formula & case & theory & remark & result \\
\hline
a-SiO₂ slab with 4.1 surface OH per nm² & reaction [CO2]H* + RuO4 → [CO2]ORuO2(OH)* at a full inhibitor layer of HCOOH (bound by HCOOH + OH* → CHO2* + H2O; 4.1 per nm²), less one molecule per cell,, 1.45 nm² surface unit cell & HSE06-D3(BJ)//r2SCAN+rVV10 & not checked against measurements; one patch of a glass that a learned potential made; the reference layer relaxed to a lower form; the slab has a lower form & ΔE‡ relative to the separated reactants 0.16 eV; energy barrier with respect to the adsorbed state 0.87 eV; ΔEr for forming the adsorbed products from the non-interacting reactants -2.64 eV \\
H/Si(100)-(2×1) at one H per dimer atom & reaction [C4H9O3P]H* + HfCl4 → [C4H9O3P]HfCl3* + HCl at a full inhibitor layer of butylphosphonic acid (bound by BuPO3H2 + H* → PC4H10O3* + H2; 5.1 per nm²), 1.18 nm² surface unit cell & ωB97M-V//r2SCAN+rVV10 & not checked against measurements; from a constrained structure, not a true saddle; the products lie above the transition state & ΔE‡ relative to the separated reactants 1.01 eV \\
clean (0001) facet of Ru & reaction MoCl5 → MoCl4* + Cl* at a full inhibitor layer of bis(dimethylamino)dimethylsilane (bound by SiMe2(NMe2)2 → SiC6H17N2* + ½ H2; 1.9 per nm²), less one molecule per cell,, 1.57 nm² surface unit cell & optB88-vdW//r2SCAN+rVV10 & not checked against measurements & ΔE‡ relative to the separated reactants -5.21 eV; energy barrier with respect to the adsorbed state 0.07 eV; shift of the transition-state energy by the inhibitor, inhibited less uninhibited surface, each at its best site -0.25 eV; ΔEr for forming the adsorbed products from the non-interacting reactants -5.55 eV \\
bare TiSi₂ (C54) (001) & reaction Ru(cymene)(chd) → Ru(cymene)* + chd* (with further changes of bonds; Ru(cymene)(chd) = (1,3-cyclohexadiene)(p-cymene)ruthenium), 1.57 nm² surface unit cell & r2SCAN+rVV10 & this method missed its lab check on barriers; a higher saddle may lie on the way; the slab has a lower form & ΔE‡ relative to the separated reactants -2.31 eV \\